Computed values

We ran ωB97M-V//r2SCAN+rVV10 on the ligand transfer F* + Hhfac → hfac* + HF, which hands hfac to a top Ca atom (originally bonded to 7 F) on CaF2(111) (1.52 nm² slab cell) (remark: r2SCAN+rVV10 missed its lab check on barriers; a lower path may exist; no saddle was found) and found that its activation barrier (from the adsorbed state) is 1.02 eV.
When an O atom (neighbours Ga at 1.83 Å (which has 4 O), In at 2.12 Å (4 O), In at 2.13 Å (4 O); 2.69 Å from the defect) at an O vacancy (charge 0; the missing O was bonded to 3 In; nearest metals In at 1.4 Å, In at 2.1 Å, In at 2.2 Å, Ga at 3.1 Å and Zn at 3.3 Å) in amorphous InGaZnO_x (In/Ga/Zn molar ratio 2/3/1) is calculated with HSE06 ΔSCF on r2SCAN geometries (remark: not checked against measurements; a learned potential made the glass), the core-level O 1s binding-energy shift (relative to its element's mean in the defect-free film) is -0.11 eV.
We ran HSE06 hybrid DFT on a pair made of F incorporated on the O sublattice and Fe incorporated on the Ga sublattice in beta-Ga2O3 [C2/m] (charge 0, spin 2, on the O site with 3 Ga at a mean 1.91 Å and the Ga site with 6 O at a mean 2.00 Å, about C1 symmetry, nucleus: O with 3 Ga at 1.86 to 2.01 Å and 1 Fe at 2.19 Å, 2.19 Å from the atom with the most spin, mean of 2 alike) (remark: the sign means little, as η is near 1) and found that its quadrupole coupling eQVzz/h of ¹⁷O is -3.12 MHz and its field-gradient asymmetry η is 0.91.
We ran ωB97M-V/SMD//B3LYP-D4 on the transition state in the aqueous cleavage of the In-O bond of In(OH)2(H2O)-OZn(OH)(H2O)2 (a cluster model of an oxide of In, Ga, Zn or Sn, such as IGZO or ITO) by acid hydrolysis with H3O⁺ (3 further explicit waters, etchant at 1 mol/L, hydrolysis; at this point: In-O breaks and H transfer) and found that its In-O Wiberg bond order (bond to the leaving group) is 0.10, its intrinsic atomic orbital charge on the central In is 1.59 e and its intrinsic atomic orbital charge on the leaving O is -1.04 e.
When a Ga atom (bonded to 5 O at 1.82 to 2.16 Å) in amorphous In-Ga oxide (In:Ga = 1:2) (defect-free, quenched sample 8) is calculated with HSE06 on r2SCAN geometries (remark: such values missed their lab check; a learned potential made the glass), the quadrupole coupling C_Q of ⁷¹Ga is -28.1 MHz.
We ran r2SCAN meta-GGA on a Zn atom (bonded to 4 O at 1.90 to 2.07 Å) in a-In-Zn-O (cation ratio In:Zn = 1:2) (sample 5, generated by quenching, no defect introduced) (remark: such values missed their lab check; a learned potential made the glass) and found that its quadrupole coupling C_Q of ⁶⁷Zn is 22.4 MHz and its field-gradient asymmetry η is 0.45.
We ran r2SCAN+rVV10//rev-vdW-DF2 on CHOH adsorbed on the (111) face of rhodium already covered with 1.9 cyclopentadienyl ligands per square nanometer (slab cell with a surface area of 1.57 nm²) (remark: the same calculation in rev-vdW-DF2 missed its lab check on clean surfaces; the slab's lower magnetic state isn't used) and found that its formation energy (against CH4(g), H2O(g) and H2(g)) is 1.31 eV.
We ran PBEsol on HSE06 geometries on Mn incorporated on the Zr sublattice in m-ZrO2 (charge +1, spin 2, about C1 symmetry, nucleus: Zr with 7 O at 2.04 to 2.28 Å, 3.14 Å from the atom with the most spin) and found that its net spin on the atom (in its Voronoi cell) is 0.002 electrons.
We ran r2SCAN ΔSCF on r2SCAN+rVV10 geometries on a surface Si atom (bonded to 3 N, and to O of the adsorbate; 0.3 Å below the adsorbate-free surface's top heavy atom; Si-N 1.70 to 1.77 Å, Si-adsorbate O 1.69 Å) beside intact adsorbed CoCp(CO)2 on beta-Si3N4 (0001) (clean surface) (adsorbed at an areal density of 0.67/nm²) (remark: its lab check passed, but had no case like this; the surface is metastable, as it has a lower form) and found that its core-level Si 2p3/2 binding energy (from the vacuum level of the adsorbate-free surface, calibrated to one measured line) is 107.96 eV, its core-level Si 2p3/2 binding-energy shift (relative to the substrate's own line) is 1.15 eV, its initial-state part of the Si 2p3/2 shift (relative to the substrate's own line) is 1.16 eV and its final-state (screening) part of the Si 2p3/2 shift (relative to the substrate's own line) is -0.01 eV.
When the etch step CH2F2(g) → CH2F (on 1 Ni and 1 O) + F (on 1 Ni) (CH2F2 breaking its C-F bond) on bare NiO(100) surface (1.38 nm² slab cell) is calculated with RPBE//r2SCAN+rVV10 (remark: not checked against measurements; no Hubbard U), the adsorption energy before reaction (negative if bound) is 0.28 eV and the reaction energy (from the separated reactants to the product) is 0.45 eV.
When an O atom (bonded to 4 Al at 1.84 to 2.18 Å; 2.9 Å from the defect's centre; 5.0 Å into the amorphous Al2O3 from the electrode's outer plane) at an O vacancy (2.1 Å into the amorphous Al2O3 from the electrode's outer plane) in a stack of TiN(001)–amorphous Al2O3–TiN(001) junction with O added at an areal density of 5.2 nm⁻² is calculated with PBEsol ΔSCF on r2SCAN geometries (remark: atoms' shifts narrowly missed their lab check; one small model of the interface; the stack has a lower, rebuilt form; the oxide's binding energies are probably too high), the core-level O 1s binding energy (from the Fermi level, calibrated to one measured line) is 532.52 eV.
When the aqueous cleavage of the Si-O bond of Si(OH)3-OGe(OH)3 (a cluster model of SiGe's oxide) by HF with HCl (3 further explicit waters, etchant at 1 mol/L, its parts already together, associative path) is calculated with PBE0-D3(BJ)/SMD//B3LYP-D4 (remark: this method missed its lab check; the change with temperature is unreliable), the log10 of the Eyring rate per bond in s⁻¹ (80 °C, 1 mol/L of preassociated etchant) is 2.8.
We ran r2SCAN ΔSCF on r2SCAN+rVV10 geometries on a C atom (bonded to 2 H and O, and to O of the surface) of intact adsorbed HCHO on bare α-Al2O3(0001) (coverage 0.73 per nm²) (remark: not checked against measurements) and found that its core-level C 1s binding-energy shift (relative to C bonded to 2 H and O in gaseous HCHO) is -2.33 eV, its initial-state part of the C 1s shift (relative to C bonded to 2 H and O in gaseous HCHO) is -0.34 eV and its final-state (screening) part of the C 1s shift (relative to C bonded to 2 H and O in gaseous HCHO) is -1.99 eV.
We ran r2SCAN on HSE06 geometries on a pair made of F incorporated on the N sublattice and Li incorporated on the Ga sublattice in wurtzite GaN [P6_3mc] (charge +1, spin 1/2, about Cs symmetry, nucleus: N with 3 Ga at 1.94 to 1.95 Å and 1 Li at 2.37 Å, with the most spin) and found that its quadrupole coupling eQVzz/h of ¹⁴N is 3.48 MHz and its net spin on the atom (in its Voronoi cell) is 0.672 electrons.
When a wurtzite Al0.67Sc0.33N(0001) thin-film capacitor with its top and bottom Mo(110) electrodes shorted together (8 cation planes thick, ordered alloy with zigzag chains of the rarer cation, bcc Mo strained to fit the film, single domain, with 1/3 F added for each outermost cation at its top interface, polarized toward the top interface) is calculated with PBEsol on r2SCAN+rVV10 geometries (remark: not checked against measurements; includes any change in the interface's reconstruction), the energy change from the stoichiometric interface (relative to F2 at 0 K, uncorrected) is -3.52 eV per F added.
We ran LAK on r2SCAN geometries on an O atom (bonded to 3 In and 1 Zn; 3.38 Å from the defect) at an O vacancy (charge +2; the missing O was bonded to 3 In; nearest metals In at 2.0 Å, In at 2.0 Å, In at 2.2 Å, In at 3.4 Å and In at 3.4 Å) in a-In-Zn-O (cation ratio In:Zn = 2:1) (remark: such values missed their lab check; a learned potential made the glass) and found that its quadrupole coupling C_Q of ¹⁷O is 4.39 MHz.